Simulation summary

clean (001)-oriented C54 TiSi<sub>2</sub> surface, surface Ti atom (bonded to 8 Si, and to F of the adsorbate; level with the adsorbate-free surface's top heavy atom) beside intact adsorbed CHF3, coverage 0.64 × 10¹⁴ cm⁻² by RPBE ΔSCF on r2SCAN+rVV10 geometries (remark: its lab check passed, but had no case like this; the thin slab distorts; the surface is metastable, as it has a lower form) => Ti 2p3/2 BE shift from the substrate signal 0.51 eV
ordered Hf<sub>0.5</sub>Zr<sub>0.5</sub>O<sub>2</sub> [P-1], Fe<sub>i</sub> center, atomically ordered alloy by r2SCAN with HSE06 band edges (remark: a lower state may be missing; such peaks were too low in GaN) => peak emission energy E<sub>em</sub> for hole capture at charge +1 (if radiative) 1.69 eV
single Au_ad on clean Al<sub>2</sub>O<sub>3</sub>(0001) (α phase) by r2SCAN+rVV10 => nearest-neighbor O distance at the saddle point of the minimum-barrier hop 2.28 angstrom, height h at the TS of the most favorable hop, above the top atom of the clean surface 2.01 angstrom, q<sub>Bader</sub>(TS), lowest-barrier hop -0.14 e, Hirshfeld spin moment (absolute value) of the diffusing adatom at the top of the lowest hopping barrier 0.75 μ_B
elementary step CH<sub>3</sub>C(CH)NCCHN* → CH<sub>3</sub>C(C)NCCHN* + H* at the Al/Co-terminated (110) surface of CoAl by optB88-vdW//rev-vdW-DF2 (remark: the same calculation in rev-vdW-DF2 missed its lab check) => intrinsic activation energy of the surface step, from the adsorbed reactant 0.36 eV
gas-phase reaction vtms → Si(CH2)(CH3)2 + C2H4, vtms: vinyltrimethylsilane, SiC5H12 by ωB97M-V//PBE0-D3(BJ) (remark: this method missed its lab check on main-group barriers) => enthalpy barrier at 298 K for one step 356.5 kJ mol⁻¹
Rh + Pt system (two neutral atoms in free space), most stable electronic state found within the spin-unrestricted approach by scalar-relativistic PBE0 (remark: unlike r2SCAN's) => twice the total spin projection (2S_z) at 0.6 Å 1
amorphous In-Ga-Zn oxide (In:Ga:Zn = 2:3:1), Ga atom (bonded to 5 O at 1.87 to 2.03 Å), defect-free, quenched sample 1 by r2SCAN with semicore states (remark: such values missed their lab check; a learned potential made the glass) => ⁷¹Ga quadrupole coupling constant (C_Q) 29.9 MHz
gaseous Zn(SMe)2 by PBE0-D3(BJ) => Zn-S bond distance, center to ligand 2.143 angstrom, central Zn atomic charge from intrinsic atomic orbitals 1.18 e, central-atom Zn charge from Bader charge analysis 0.84 e
I atom loss from gaseous RuI<sub>2</sub>(CO) to form RuI(CO) by B2GP-PLYP-D3(BJ)//ωB97X-D3(BJ) (remark: not checked against measurements; a ground state's spin is unsure) => bond dissociation energy at 0 K 2.52 eV
perovskite SrTiO3 with 1 Hf for Ti in 4 formula units, stress-free by r2SCAN+rVV10 (remark: not checked against measurements) => E<sub>form</sub> from 0.75 perovskite-type SrTiO<sub>3</sub> and 0.25 perovskite-type SrHfO<sub>3</sub> 51.5 meV per formula unit
an isolated pair of neutral Cr and Lu atoms, lowest electronic state found by scalar-relativistic r2SCAN => HOMO eigenvalue at an interatomic distance of 2.2 Å -3.59 eV, HOMO eigenvalue at an interatomic distance of 2.4 Å -3.33 eV
the gas-phase dissociation InMe2(CF3) → InMe2 + CF3 by CCSD(T)//ωB97X-D3(BJ) (remark: not checked against measurements) => bond dissociation energy at 0 K 2.85 eV